DFT results

At the rev-vdW-DF2 level, inward diffusion of C on Ru/Si-terminated RuSi (110) (CsCl type) (1.4 C nm⁻², initial state: lowest-energy site ≤ 2.15 Å deep, final state: lowest-energy site 2.15–4.3 Å deep) (remark: not checked against measurements; not the effective barrier, as the route passes a lower minimum that would trap the atom) shows an energy of the saddle point relative to the starting site (without zero-point energy) of 2.05 eV. According to rev-vdW-DF2, outward diffusion of Cl at the Si-terminated TaSi2(10-12) surface (1.0 Cl atoms/nm², from its most stable site 2.15 to 4.3 Å deep to that up to 2.15 Å deep) (remark: not checked against measurements; metastable, as a structure with a displaced host atom lies over 1 eV lower; the saddle leads to a state with a displaced host atom; not the effective barrier, as the route passes a lower minimum that would trap the atom) has an energy of the saddle point relative to the starting site (without zero-point energy) of 0.01 eV. At the RPBE on rescaled rev-vdW-DF2 geometries level, outward diffusion of P at the TiN(100) surface (1.4 P atoms/nm², from its most stable site 2.15 to 4.3 Å deep to that on the surface) (remark: not checked against measurements; metastable, as a structure with a displaced host atom lies over 1 eV lower; the saddle leads to a state with a displaced host atom; not the effective barrier, as the route passes a lower minimum that would trap the atom) shows an energy of the saddle point relative to the starting site (without zero-point energy) of 0.48 eV. At the rev-vdW-DF2 level, outward H diffusion at stepped Ir(211) (θ_H = 15.1 nm⁻² (11 atoms/cell), least-bound atom, IS: lowest minimum at depth 2.15–4.3 Å, FS: lowest subsurface minimum at depth ≤ 2.15 Å, rest of the adlayer still adsorbed) (remark: not checked against measurements; not the effective barrier, as the route passes a lower minimum that would trap the atom) shows an energy of the saddle point relative to the starting site (without zero-point energy) of 0.23 eV.